DFT results

An O atom (bonded to 1 In and 2 Ga; 3.03 Å from the defect) at an O vacancy holding one H (charge -1; as H on metal; the missing O was bonded to 1 In and 2 Ga; nearest metals Ga at 1.8 Å, In at 2.1 Å, Ga at 2.1 Å, Ga at 3.4 Å and Ga at 3.6 Å) in amorphous In-Ga-O with In:Ga = 1:5 was studied in LAK on r²SCAN geometries (remark: such values missed their lab check; a learned potential made the glass; metals trap two of the electrons, and in HSE06 such forms are almost never as stable as charge +1), where its ¹⁷O QCC (C_Q) equals 4.13 MHz.

An O atom (bonded to 2 In and 2 Ga; 3.91 Å from the defect) at an O vacancy (charge +2; the missing O was bonded to 4 In; nearest metals In at 2.3 Å, In at 2.3 Å, In at 2.5 Å, In at 2.7 Å and Ga at 3.8 Å) in amorphous In-Ga-O with In:Ga = 2:1 was studied in r2SCAN (remark: such values missed their lab check; a learned potential made the glass), where its ¹⁷O QCC (C_Q) equals -3.40 MHz and its electric field gradient asymmetry parameter equals 0.86.

Within HSE06 on r²SCAN geometries, an O atom (bonded to 4 In; 3.73 Å from the defect) at an O vacancy (charge +2; the missing O was bonded to 2 In and 2 Zn; nearest metals Zn at 2.1 Å, In at 2.3 Å, Zn at 2.5 Å, In at 3.0 Å and In at 3.6 Å) in amorphous In-Zn oxide (In:Zn = 1:1) (remark: such values missed their lab check; a learned potential made the glass; includes a lasting rearrangement of the glass) is found to have a ¹⁷O QCC (C_Q) of -2.70 MHz.

An O atom (bonded to 1 In and 2 Ga; 3.00 Å from the defect) at an O vacancy (charge 0; the missing O was bonded to 2 In and 1 Ga; nearest metals In at 1.8 Å, Ga at 1.8 Å, In at 2.5 Å, Ga at 3.6 Å and Ga at 3.6 Å) in amorphous In-Ga oxide (In:Ga = 1:2) was studied in LAK on r²SCAN geometries (remark: such values missed their lab check; a learned potential made the glass), where its ¹⁷O QCC (C_Q) equals 5.93 MHz.

Within LAK on r²SCAN geometries, an O atom (bonded to 2 In, 1 Ga and 1 Zn; 2.73 Å from the defect) at an O vacancy (charge 0; the missing O was bonded to 1 In and 2 Ga; nearest metals In at 1.5 Å, Ga at 1.6 Å, Ga at 2.4 Å, Zn at 2.7 Å and In at 3.4 Å) in amorphous In-Ga-Zn oxide (In:Ga:Zn = 3:1:1) (remark: such values missed their lab check; a learned potential made the glass) is found to have a ¹⁷O QCC (C_Q) of -1.93 MHz.

Within r2SCAN, an O atom (bonded to 1 In, 1 Ga and 1 Zn; 3.23 Å from the defect) at two interstitial H from a split H2 (charge 0; as one H on metal and a hydroxyl; the metals nearest to either H are Zn at 1.6 Å, Ga at 2.4 Å, Zn at 2.5 Å, Ga at 2.6 Å and Zn at 2.7 Å) in low-density amorphous InGaZnO<sub>4</sub> (5.53 g/cm³) (remark: such values missed their lab check; a learned potential made the glass) is found to have a ¹⁷O QCC (C_Q) of 5.91 MHz and an electric field gradient asymmetry parameter of 0.32.

Within HSE06 on r²SCAN geometries, an O atom (bonded to 2 Ga and 1 Zn at 1.83 to 2.07 Å) in amorphous In-Ga-Zn oxide (In:Ga:Zn = 1:4:1) (defect-free, quenched sample 3) (remark: such values missed their lab check; a learned potential made the glass) is found to have a ¹⁷O QCC (C_Q) of 6.10 MHz.

Within HSE06 on r²SCAN geometries, an O atom (bonded to 1 In and 2 Ga; 1.59 Å from the defect) at interstitial H (charge +1; as a hydroxyl; nearest metals Zn at 2.3 Å, In at 2.4 Å, Ga at 2.6 Å, In at 2.6 Å and Ga at 2.8 Å) in amorphous In-Ga-Zn oxide (In:Ga:Zn = 1:2:1) (remark: such values missed their lab check; a learned potential made the glass) is found to have a ¹⁷O QCC (C_Q) of 3.97 MHz.

An O atom (bonded to 2 In and 2 Zn at 1.99 to 2.29 Å) in amorphous In-Zn-O with In:Zn = 1:2 (pristine structure from quench run 6) was studied in r2SCAN (remark: such values missed their lab check; a learned potential made the glass; the sign means little, as η is near 1), where its ¹⁷O QCC (C_Q) equals 0.78 MHz and its electric field gradient asymmetry parameter equals 0.92.

Within HSE06 on r²SCAN geometries, an O atom (bonded to 4 Zn at 1.93 to 2.15 Å) (the lower in coupling of 2 such) in amorphous Ga-Zn oxide (Ga:Zn = 1:5) (defect-free, quenched sample 5) (remark: such values missed their lab check; a learned potential made the glass) is found to have a ¹⁷O QCC (C_Q) of -3.09 MHz.

An O atom (bonded to 3 Ga; 3.04 Å from the defect) at an O vacancy (charge +2; the missing O was bonded to 3 Ga; nearest metals Ga at 2.1 Å, Ga at 2.2 Å, Ga at 3.0 Å, Ga at 3.1 Å and Ga at 3.3 Å) in glassy Ga<sub>2</sub>O<sub>3</sub> was studied in LAK on r²SCAN geometries (remark: such values missed their lab check; a learned potential made the glass), where its ¹⁷O QCC (C_Q) equals 3.53 MHz.

Within LAK on r²SCAN geometries, an O atom (bonded to 2 Ga and 1 Zn; 3.28 Å from the defect) at interstitial H (charge -1; as a hydroxyl; nearest metals Zn at 2.5 Å, Ga at 2.6 Å, Ga at 2.6 Å, Zn at 2.7 Å and Zn at 2.9 Å) in amorphous Ga-Zn oxide (Ga:Zn = 1:1) (remark: such values missed their lab check; a learned potential made the glass; metals trap two of the electrons) is found to have a ¹⁷O QCC (C_Q) of 6.40 MHz.

Within LAK on r²SCAN geometries, an O atom (bonded to 1 Ga and 2 Zn; 2.37 Å from the defect) at an O vacancy holding one H (charge +1; as H on metal; the missing O was bonded to 2 Ga and 2 Zn; nearest metals Ga at 1.7 Å, Ga at 2.2 Å, Zn at 2.5 Å, Zn at 2.5 Å and Zn at 2.9 Å) in amorphous Ga-Zn oxide (Ga:Zn = 2:1) (remark: such values missed their lab check; a learned potential made the glass) is found to have a ¹⁷O QCC (C_Q) of 5.10 MHz.

Within HSE06 on r²SCAN geometries, an O atom (bonded to 3 Ga; 3.05 Å from the defect) at an O vacancy with one H 2.6 Å away (charge -1; as H on metal; the missing O was bonded to 2 In and 1 Ga; the metals nearest to the vacant site are Ga at 1.6 Å, In at 1.9 Å, In at 2.0 Å, Ga at 3.6 Å and In at 3.7 Å) in amorphous In-Ga-O with In:Ga = 1:1 (remark: such values missed their lab check; a learned potential made the glass; metals trap two of the electrons, and in HSE06 such forms are almost never as stable as charge +1) is found to have a ¹⁷O QCC (C_Q) of 6.69 MHz.

Within HSE06 on r²SCAN geometries, an O atom (bonded to 1 Ga and 2 Zn at 1.82 to 1.95 Å) in a-InGaZnO (In:Ga:Zn = 1:1:2) (pristine structure from quench run 8) (remark: such values missed their lab check; a learned potential made the glass; the sign means little, as η is near 1) is found to have a ¹⁷O QCC (C_Q) of 4.94 MHz.

An O atom (bonded to 2 In and 2 Zn; 3.24 Å from the defect) at an O vacancy with one H 2.6 Å away (charge +1; as H on metal; the missing O was bonded to 1 In and 3 Zn; the metals nearest to the vacant site are Zn at 2.4 Å, Zn at 2.6 Å, Zn at 2.7 Å, In at 2.9 Å and Zn at 3.1 Å) in amorphous In-Zn-O with In:Zn = 1:5 was studied in LAK on r²SCAN geometries (remark: such values missed their lab check; a learned potential made the glass; includes a lasting rearrangement of the glass), where its ¹⁷O QCC (C_Q) equals 3.12 MHz.